First-principles data

## Ba$_7$AgAu$_4$ (Cm)
r2SCAN results
shortest Ba–Au distance: 3.24 angstrom
shortest Ba–Ag distance: 3.34 angstrom

## Rb$_2$LiAs (Cmcm)
r²SCAN+rVV10 results
shortest Li–As distance: 2.47 angstrom
nearest-neighbour Rb–Rb distance: 3.51 angstrom

## Sc3MgO (Pm-3m)
r2SCAN results
shortest Sc–O distance: 2.24 angstrom
shortest Sc–Mg distance: 3.17 angstrom

## Fe$_4$Al$_2$C (I4$_1$/amd)
r2SCAN results
shortest Fe–C distance: 1.92 angstrom
shortest Fe–Al distance: 2.57 angstrom

## Fr$_2$NiH$_6$ (Fm-3m)
r2SCAN results
shortest Ni–H distance: 1.50 angstrom
shortest Fr–H distance: 3.25 angstrom

## Sc$_3$HfZr (C2/m)
r2SCAN results
nearest-neighbour Zr–Zr distance: 2.77 angstrom
shortest Hf–Zr distance: 3.04 angstrom
shortest Sc–Zr distance: 3.07 angstrom
nearest-neighbour Sc–Sc distance: 3.14 angstrom

## TlNpSn$_2$I$_8$ (P2/m)
r²SCAN+U results
shortest Sn–I distance: 3.09 angstrom
shortest Np–I distance: 3.13 angstrom
shortest Tl–I distance: 3.40 angstrom

## BaLaMnSe$_3$ (Cmcm)
r²SCAN+rVV10 results
shortest Mn–Se distance: 2.50 angstrom
shortest La–Se distance: 2.97 angstrom
shortest Ba–Se distance: 3.25 angstrom